Computed values

platinum dialuminide (PtAl2) (space group Fm-3m), interstitial C (C_i) diffusion
functional: r2SCAN meta-GGA
remark: not checked against measurements; a lower, broken-up form of the interstitial isn't counted
3D migration energy barrier Em without zero-point correction: 1.05 eV
ZPE-corrected migration barrier for 3D diffusion: 1.01 eV

wolfram (W) (space group Im-3m), interstitial H (H_i) diffusion
functional: r2SCAN meta-GGA
remark: this method missed its lab check on activation energies
3D migration energy barrier Em without zero-point correction: 0.22 eV
ZPE-corrected migration barrier for 3D diffusion: 0.18 eV

pentatitanium trisilicide (Ti5Si3) (space group P63/mcm), interstitial O (O_i) diffusion
functional: r2SCAN+rVV10 on rescaled r2SCAN geometries
remark: not checked against measurements
3D migration energy barrier Em without zero-point correction: 4.87 eV
migration energy Em for three-dimensional diffusion including r2SCAN ZPE: 4.86 eV

ruthenium monoaluminide (RuAl) (space group Pm-3m), interstitial O (O_i) diffusion
functional: RPBE on rescaled r2SCAN geometries
remark: not checked against measurements
3D migration energy barrier Em without zero-point correction: 1.37 eV
migration energy Em for three-dimensional diffusion including r2SCAN ZPE: 1.35 eV

titanium trialuminide (TiAl3) (space group I4/mmm), interstitial C (C_i) diffusion
functional: RPBE on rescaled r2SCAN geometries
remark: not checked against measurements
3D migration energy barrier Em without zero-point correction: 2.05 eV
migration energy Em for three-dimensional diffusion including r2SCAN ZPE: 2.02 eV

ruthenium metal (Ru) (space group P63/mmc), interstitial N (N_i) diffusion
functional: RPBE on rescaled r2SCAN geometries
remark: the same calculation in r2SCAN missed its lab check on diffusivities
3D migration energy barrier Em without zero-point correction: 1.11 eV
migration energy Em for three-dimensional diffusion including r2SCAN ZPE: 1.11 eV

AlIr (space group Pm-3m), interstitial F (F_i) diffusion
functional: r2SCAN+rVV10 on rescaled r2SCAN geometries
remark: not checked against measurements; the real crystal is probably full of vacancies, unlike this ideal one
3D migration energy barrier Em without zero-point correction: 0.47 eV
migration energy Em for three-dimensional diffusion including r2SCAN ZPE: 0.46 eV

NiSi (space group Pnma), Cl migration by the interstitial mechanism, at rest Cl takes a site of Si and pushes that atom out
functional: RPBE on rescaled r2SCAN geometries
remark: not checked against measurements; the small cell strains the interstitial, raising its energy; the small cell strains the saddle, raising its energy; an unconverged hop may be higher; a lower path may have been missed; reaching this path from the most stable site may cost more
3D migration energy barrier Em without zero-point correction: 1.47 eV
migration energy Em for three-dimensional diffusion including r2SCAN ZPE: 1.47 eV

trinickel silicide (Ni3Si) (space group Pm-3m), interstitial H (H_i) diffusion
functional: PBEsol on rescaled r2SCAN geometries
remark: not checked against measurements
3D migration energy barrier Em without zero-point correction: 1.35 eV
migration energy Em for three-dimensional diffusion including r2SCAN ZPE: 1.35 eV

nickel monoaluminide (NiAl) (space group Pm-3m), interstitial C (C_i) diffusion
functional: RPBE on rescaled r2SCAN geometries
remark: not checked against measurements
3D migration energy barrier Em without zero-point correction: 0.38 eV
migration energy Em for three-dimensional diffusion including r2SCAN ZPE: 0.34 eV

molybdenum monophosphide (MoP) (space group P-6m2), interstitial H (H_i) diffusion
functional: PBEsol on rescaled r2SCAN geometries
remark: not checked against measurements
3D migration energy barrier Em without zero-point correction: 1.72 eV
migration energy Em for three-dimensional diffusion including r2SCAN ZPE: 1.73 eV

trinickel aluminide (Ni3Al) (space group Pm-3m), interstitial F (F_i) diffusion
functional: r2SCAN+rVV10 on rescaled r2SCAN geometries
remark: not checked against measurements; run without spin, though r2SCAN would give the crystal moments
3D migration energy barrier Em without zero-point correction: 0.49 eV
migration energy Em for three-dimensional diffusion including r2SCAN ZPE: 0.45 eV